At the GGA-PBE level, CsS2O6 (R-3m) shows a minimum optical phonon frequency ω_min at the Γ point (imaginary modes negative) of -487.5 cm-1.

At the MACE-MPA-0 (machine-learned potential) level, CrFeAs2 (P-3m1) (remark: doubtful: it relaxed to a cell whose proportions differ from the given one's by over 8%) shows a minimum optical phonon frequency ω_min at the Γ point (imaginary modes negative) of 150.8 cm-1.

At the GGA-PBEsol level, zincblende mercury selenide (F-43m) (+1.2% (111) biaxial strain) shows a minimum optical phonon frequency ω_min at the Γ point (imaginary modes negative) of 120.8 cm-1.

At the SevenNet-0 (machine-learned potential) level, Hg2PI (P3m1) shows a minimum optical phonon frequency ω_min at the Γ point (imaginary modes negative) of -54.24 cm-1.